Simulation summary

Q: What does hybrid DFT (HSE06) give for interstitial Ni in alpha-Al2O3 (R-3c) (charge -1, spin 1/2, about C1 symmetry, nucleus: Al with 5 O at 1.79 to 2.15 Å and 1 Ni at 2.18 Å, 2.18 Å from the atom with the most spin) (remark: this charge is never the stable one; the isotropic part lacks core polarization)?
A: The principal ²⁷Al hyperfine coupling of smallest magnitude is 114 MHz, the aluminum-27 A-tensor principal value ranked second by magnitude is 114 MHz and the aluminum-27 A-tensor principal value with the largest magnitude is 122 MHz.

Q: What does DFT (r2SCAN) give for an O atom (bonded to 2 In and 1 Ga at 1.91 to 2.14 Å) in amorphous ternary oxide containing indium and gallium in a mole ratio of 2 to 1 (pristine, quenched model 7) (remark: such values missed their lab check; a learned potential made the glass)?
A: The electric quadrupole coupling constant C_Q of the O-17 nucleus is 4.85 MHz and the quadrupolar asymmetry parameter ηQ is 0.45.

Task: estimate the r2SCAN+rVV10 result for the reaction Si-O + HCl → Si-Cl + H-O of one molecule with one Si-O bond in amorphous SiOₓ with x = 1.75 (modelled as Si40O70) (mean over 3 typical bonds) (remark: this method missed its lab check on reaction energies; the glass is a bond-switching model).
Answer: energy of the product minus that of the free molecule plus the empty glass 1.00 eV

Q: What does PBEsol ΔSCF on HSE06 geometries give for an As atom (bonded to 1 O at 1.79 Å, 1 Ga at 2.56 Å and 1 In at 2.70 Å; bonded to the added O; 0.9 Å into the In0.5Ga0.5As from the interface) at an As dangling bond (backed by one As, one Ga and one In) with O in place of the As (charge 0; 1.5 Å into the In0.5Ga0.5As from the interface) in a stack of Al2O3/In0.5Ga0.5As(001) stack (As-terminated substrate) (remark: atoms' shifts narrowly missed their lab check; one small model of the interface; the alloy is an ordered stand-in)?
A: The As 3d binding energy shift referenced to the average in the interior of defect-free In0.5Ga0.5As is 0.37 eV, the initial-state part of ΔEB(As 3d) w.r.t. the mean EB of interior sites in In0.5Ga0.5As with the defect absent is 0.27 eV and the total As 3d BE shift minus its initial-state part (ref. mean line inside defect-free In0.5Ga0.5As) is 0.10 eV.

Task: estimate the PBEsol + Landauer transport result for S at the Σ7 (0001) twist grain boundary in hcp Ru (substituting for Ru, 0.75 solute atoms per nm²) (remark: the same calculation in r2SCAN missed its lab check on pure metals' clean boundaries; may not be converged).
Answer: RA_doped − RA_clean 0.006 fΩ m², RA product 0.631 fΩ m², electron reflection coefficient R (mean) 51.4 % and conductance per area from the Landauer formula 0.8147 ×10¹⁵ S/m²

Q: What does r2SCAN molecular dynamics give for the recoil ejection of ZnF from the surface of fluorinated wurtzite ZnO(0001), with 5.6 bridging F per nm² (kick along the outward normal to the group ZnF as a whole with ligands that it shared with its neighbours, which has 3 Zn-O, 1 Zn-F and 2 F-Zn bonds to the surface and whose Zn lies 1.10 Å below the highest atom, 1.08 nm² cell at 0 K) (remark: not checked against measurements; may be off, as the trajectory didn't conserve energy well)?
A: The estimated residual outward kinetic energy of ZnF2 after escape, for a recoil energy of 6.233 eV is 0.13 eV.

Task: estimate the RPBE ΔSCF on r2SCAN+rVV10 geometries result for an N atom (bonded to 2 C and Hf, and to Al of the surface; one of 2 alike) of intact adsorbed Hf(NEtMe)4 on bare Al(111) (coverage 0.69 per nm²) (remark: not checked against measurements).
Answer: core-level N 1s binding-energy shift (relative to N bonded to 2 C and Hf in gaseous Hf(NEtMe)4, after adding the adsorbate-free surface's work function) -0.03 eV

Q: What does transition-state theory on HSE06-D3(BJ)//r2SCAN+rVV10 give for the reaction Ge-O-H* + SiCl4 → Ge-O-SiCl3* + HCl (next cycle's ligand exchange; following O-H* + GeCl4 → O-GeCl3* + HCl and then O-GeCl3* + H2O → O-GeCl2(OH)* + HCl and then O-GeCl2(OH)* + H2O → O-GeCl(OH)2* + HCl and then O-GeCl(OH)2* + H2O → O-Ge(OH)3* + HCl; the grafted Ge is bonded to one O of the surface) on (101) face of α-cristobalite (SiO2) bearing 4.9 single silanols (≡Si–OH) per square nanometre (1.63 nm² supercell) (remark: r2SCAN+rVV10 missed its lab check on barriers; a lower path may exist)?
A: The log10 of the rate constant (s⁻¹) for reaction from the adsorbed state at 300 °C is 5.0 and the log10 of the rate constant (s⁻¹) for reaction from the adsorbed state at 400 °C is 6.0.

Q: What does DFT-PBEsol give for the band of the Ir-C stretch of CH3 bonded to Ir (one mode per cell) at the reacting site after the step GaMe3 → GaMe2* + Me* on clean (111) surface of iridium (cell area 1.0 nm²) (remark: not checked against measurements; the product may have lower forms)?
A: The surface-normal component of the infrared intensity per cell is 0.0 km/mol.

Task: estimate the DD-PBE0 on HSE06 geometries result for La on Hf's site next to Nb on Hf's site in monoclinic HfO2 (P21/c) (charge +2, spin 1, about C1 symmetry, nucleus: Hf with 7 O at 2.00 to 2.42 Å, 7.44 Å from the atom with the most spin).
Answer: spin density integrated over the atom's Voronoi cell -0.013 electrons

Task: estimate the r2SCAN+rVV10 result for the etch step (*Ge)(*GeH)2Ge• + CHF3(g) → (*Ge)(*GeH)2GeF + CHF2(g) (the dangling bond taking F from CHF3) on hydrogen-terminated germanium (110) with one Ge-H bond per top-layer atom (1.36 nm² surface cell).
Answer: ZPE correction to the activation energy from the adsorbed state -0.10 eV, ΔZPE (separated reactants → TS) -0.08 eV, ΔZPE for reactant adsorption 0.02 eV and vibrational zero-point energy of the separated products relative to that of the separated reactants -0.10 eV

Q: What does hybrid DFT (HSE06) give for O_i near the a-Al2O3/a-SiO2 interface (depth of 5.5 Å in amorphous Al2O3 from interface 2, 1 O neighbor(s) in charge state +2, 2 Al neighbor(s) in charge state -2) (remark: one site in one model; this method missed its lab check)?
A: The a_iso (17O, atom with the most spin, q = +1) is -51.8 MHz.

Q: What does hybrid DFT (HSE06) give for a silicon substitutional on phosphorus (SiP) in ordered Ga0.75Al0.25P (P-43m) (alloy with an ordered atomic arrangement) (remark: not converged with the cell's size; not checked against measurements)?
A: The ZPL of the conduction-band-to-defect transition (initial charge state 0) is 2.03 eV, the reorganisation energy λ for electron capture by a centre of charge 0 is 0.30 eV, the average phonon energy for electron capture in charge state 0 is 42 meV, the lower bound on the HR factor for electron capture at charge 0 is 7.2, the configuration-coordinate crossing-point barrier for electron capture by the 0 charge state is 2.47 eV and the peak emission energy Eem for electron capture at charge 0 (if radiative) is 1.73 eV.

Task: estimate the DFT-PBEsol result for the band of the symmetric stretch of H bonded to Mo and Si (mixed with the antisymmetric stretch of H bonded to Mo and Si; 2 modes per cell) at the reacting site after the step SiH3(NiPr2) → SiH3* + NiPr2* on clean (110) surface of molybdenum (cell area 1.1 nm²) (remark: not checked against measurements; the product may have lower forms).
Answer: surface-normal component of the infrared intensity per cell 9.7 km/mol

Q: What does PBEsol on r2SCAN geometries give for silver in place of an tungsten atom in amorphous W2N (sample mean, one value per site) (remark: not checked against measurements; a learned potential made the glass; only 2 sites gave a value; sites were chosen for an easy hop of the host's atom)?
A: The vacancy binding energy, Eb, with a neighbouring W vacancy (positive if attractive) is 0.28 eV.

Q: What does DFT (r2SCAN) give for the magnesium–vacancy complex (MgZr–VO) in monoclinic zirconium oxide (P21/c) (-2 charge state, on the oxygen site with 4 zirconium neighbors between 2.15 and 2.27 Å) (remark: such values missed their lab check)?
A: The O 1s BE(defective) − BE(pristine), initial state only, single atom, higher-valued of 2 kinds of site at 3.1 Å from the defect centre is -0.35 eV, the initial-state O 1s core-level binding energy shift relative to the pristine crystal for an atom 3.2 Å from the defect center is -0.85 eV, the initial-state O 1s core-level binding energy shift relative to the pristine crystal for an atom 3.4 Å from the defect center is -0.15 eV, the initial-state O 1s core-level binding energy shift relative to the pristine crystal for an atom 3.5 Å from the defect center is -0.14 eV and the initial-state O 1s core-level binding energy shift relative to the pristine crystal for an atom 4.3 Å from the defect center is -0.33 eV.